Computed values

Within DFT (PBEsol), La2Li2HfZrPt4 in C222 is found to have a bulk modulus of 105 GPa.

Within DFT (r2SCAN), RaSr2Hg6As6 in No. 162 (on the lattice of RaSr2Cd6As6) is found to have a mean distance to the nearest neighbour of 2.789 Å and a mean distance from the Hg site to its 4 nearest neighbours of 2.773 Å.

Within DFT (r2SCAN), TaRe2Ga in No. 123 is found to have a density of 16.95 g/cm³, a mean distance to the nearest neighbour of 2.708 Å, a lattice constant a of 4.342 Å, a lattice constant c of 3.239 Å and a mean distance from the Re site to its 14 nearest neighbours of 2.887 Å.

CdSiAs2 in No. 31 was studied in DFT (PBEsol), where its density of states within about 0.4 eV of the Fermi level equals 0.129 states/eV per atom and its energy relative to the I-42d order equals 81.02 meV/atom.

Zr2Sn in No. 62 was studied in PET-MAD-S 1.6 (machine-learned potential) (remark: without LO-TO splitting), where its highest zone-center phonon equals 211 cm⁻¹.

Nb3Ru4Sn in No. 166 was studied in hybrid DFT (HSE06), where its volume equals 15.6 Å³ per atom.

Within vdW-DF-cx, Ti3MoC4 in No. 166 (remark: doubtful: it includes the strain energy of another functional's geometry) is found to have a formation energy of -0.77 eV per atom.

Within hybrid DFT (HSE06), CdMnGe in No. 129 is found to have a volume of 19.6 Å³ per atom.

Within SevenNet-l3i5 (machine-learned potential), Cd6Au in No. 148 is found to have a volume of 21.7 Å³ per atom.

MgSnP2O8 in No. 12 was studied in RPA@r2SCAN, where its formation energy equals -2.42 eV per atom.

BaMg2P2O8 in No. 147 (-2% biaxial strain in the (0001) plane) was studied in hybrid DFT (HSE06), where its calculated band gap equals 6.78 eV.

Li2HgGeS2Se2 in Fmm2 (-2% biaxial strain in the (001) plane) was studied in evGW0@r2SCAN, where its calculated band gap equals 2.70 eV.

Within SevenNet-0 (machine-learned potential), BaMnSb in No. 129 (remark: not the ground state) is found to have an elastic constant C44 of 13.16 GPa, a Poisson's ratio (Hill average) of 0.307, a longitudinal speed of sound in a polycrystal of 3.053 km/s, a transverse speed of sound in a polycrystal of 1.611 km/s and an elastic Debye temperature of 171.5 K.

UMn2 in No. 63 was studied in DFT (LDA), where its formation energy equals -0.06 eV per atom.

Within SevenNet-l3i5 (machine-learned potential), VNi7 in No. 139 is found to have a volume of 11.0 Å³ per atom.

Mo4CuGeC2 in No. 187 was studied in MACE-MPA-0 (machine-learned potential), where its elastic constant C44 equals 80.13 GPa, its Poisson's ratio (Hill average) equals 0.313, its longitudinal speed of sound in a polycrystal equals 5.380 km/s, its transverse speed of sound in a polycrystal equals 2.806 km/s and its elastic Debye temperature equals 398.1 K.

CoFeAl in I4mm was studied in PBEsol+DMFT, where its largest lasting moment of a d shell in the paramagnet equals 1.552 μB and its largest instantaneous moment of a d shell equals 2.175 μB.

CO2 in No. 60 was studied in r2SCAN+rVV10, where its electron effective mass equals 0.71 electron masses.

LuSiO in R-3m (+1.12% shear strain between [11-20] and [1-100]) was studied in SevenNet-l3i5 (machine-learned potential), where its energy relative to the unstrained cell equals 0.272 meV/atom and its shear stress equals 0.489 GPa.

MnZr3O8 in No. 166 was studied in rev-vdW-DF2, where its magnetic moment equals 0.25 μB per atom.

Within r2SCAN+D3(BJ)-ATM, GaAl2B5N8 in No. 156 is found to have a volume of 10.9 Å³ per atom.

Within PET-MAD-S 1.6 (machine-learned potential), Y5AgSe8 in I-4 (remark: without LO-TO splitting) is found to have a highest zone-center phonon of 193 cm⁻¹.

Within hybrid DFT (HSE06), Rb2PbSb2 in No. 72 is found to have a calculated smallest direct gap of 0.897 eV, a shear modulus (Hill average) of 5.34 GPa, a Young's modulus (Hill average) of 14.19 GPa, a Poisson's ratio (Hill average) of 0.330, a longitudinal speed of sound in a polycrystal of 2.154 km/s and a transverse speed of sound in a polycrystal of 1.086 km/s.

perovskite ScVO3 (+1% uniaxial strain along [010], other dimensions held) was studied in Hartree-Fock, where its magnetic moment equals 0.40 μB per atom.